Within r²SCAN, PtY₂Ge₆ (Cmce) is found to have a mean Bader effective charge QB of Y of 1.69 e, a mean Bader effective charge QB of Pt of -1.31 e and a mean Bader effective charge QB of Ge of -0.34 e. Within r²SCAN, InPdNiTi (F4̄3m) is found to have a mean Bader effective charge QB of Ti of 1.44 e, a mean Bader effective charge QB of Ni of -0.64 e, a mean Bader effective charge QB of Pd of -1.06 e and a mean Bader effective charge QB of In of 0.26 e. Al₃Cu₁₂Si (P4/mmm) was studied in r²SCAN, where its mean Bader effective charge QB of Cu equals -0.40 e, its mean Bader effective charge QB of Al equals 1.62 e and its mean Bader effective charge QB of Si equals 0.01 e. Within r²SCAN, ordered Hf₀.₂₅Zr₀.₇₅Ru (R3̄m) is found to have a mean Bader effective charge QB of Hf of 1.55 e, a mean Bader effective charge QB of Zr of 1.56 e and a mean Bader effective charge QB of Ru of -1.56 e. Fr2BeSe2 (C2/m) was studied in r²SCAN+rVV10, where its mean Bader effective charge QB of Fr equals 0.79 e, its mean Bader effective charge QB of Be equals 1.62 e and its mean Bader effective charge QB of Se equals -1.60 e. Within r²SCAN+rVV10, BaH₂S₈ (P1̄) is found to have a mean Bader effective charge QB of Ba of 1.53 e, a mean Bader effective charge QB of H of -0.01 e and a mean Bader effective charge QB of S of -0.19 e. PdNi₂S₄ (Fd3̄m) was studied in r²SCAN, where its mean Bader effective charge QB of Ni equals 0.72 e, its mean Bader effective charge QB of Pd equals 0.31 e and its mean Bader effective charge QB of S equals -0.44 e. PdRhCo₃ (Cmcm) was studied in r²SCAN, where its mean Bader effective charge QB of Co equals 0.22 e, its mean Bader effective charge QB of Rh equals -0.35 e and its mean Bader effective charge QB of Pd equals -0.31 e. Within r²SCAN, InScNa₂Se₄ (P2/m) is found to have a mean Bader effective charge QB of Na of 0.86 e, a mean Bader effective charge QB of Sc of 1.84 e, a mean Bader effective charge QB of In of 1.29 e and a mean Bader effective charge QB of Se of -1.21 e. Na2BiInCl6 (R3) was studied in r²SCAN+rVV10, where its mean Bader effective charge QB of Na equals 0.88 e, its mean Bader effective charge QB of Bi equals 1.75 e, its mean Bader effective charge QB of In equals 0.82 e and its mean Bader effective charge QB of Cl equals -0.72 e. ZrMo6S8 (R-3) was studied in r²SCAN, where its mean Bader effective charge QB of Zr equals 2.11 e, its mean Bader effective charge QB of Mo equals 0.95 e and its mean Bader effective charge QB of S equals -0.98 e. PdZr₂C (Cmcm) was studied in r²SCAN, where its mean Bader effective charge QB of Zr equals 1.69 e, its mean Bader effective charge QB of Pd equals -1.22 e and its mean Bader effective charge QB of C equals -2.17 e. AgNiCa₂N (P4/mmm) was studied in r²SCAN, where its mean Bader effective charge QB of Ca equals 1.37 e, its mean Bader effective charge QB of Ni equals -0.03 e, its mean Bader effective charge QB of Ag equals -1.15 e and its mean Bader effective charge QB of N equals -1.56 e. Tl₂KAsCl₆ (R3̄) was studied in r²SCAN+rVV10, where its mean Bader effective charge QB of K equals 0.85 e, its mean Bader effective charge QB of Tl equals 0.77 e, its mean Bader effective charge QB of As equals 1.38 e and its mean Bader effective charge QB of Cl equals -0.63 e. Within r²SCAN, La₈Si₅Bi (I4̄) is found to have a mean Bader effective charge QB of La of 1.38 e, a mean Bader effective charge QB of Si of -1.89 e and a mean Bader effective charge QB of Bi of -1.58 e. Within r²SCAN+U, NiBi₂YO₆ (R3) is found to have a mean Bader effective charge QB of Y of 2.20 e, a mean Bader effective charge QB of Bi of 2.00 e, a mean Bader effective charge QB of Ni of 1.36 e and a mean Bader effective charge QB of O of -1.26 e.